Computed values

We ran RPBE ΔSCF on r²SCAN+rVV10 geometries on a surface Ir atom (bonded to 9 Ir, and to N of the adsorbate; 1.2 Å below the adsorbate-free surface's top heavy atom) beside intact adsorbed NH3 on Ir(111)-(2×2) with 0.25 ML of O in fcc sites (coverage 0.98 per nm²) and found that its Ir 4f7/2 BE (vs. EF, one-point calibration to experiment) is 60.56 eV and its binding energy offset of the iridium 4f7/2 photoemission peak from the substrate's own peak is -0.24 eV.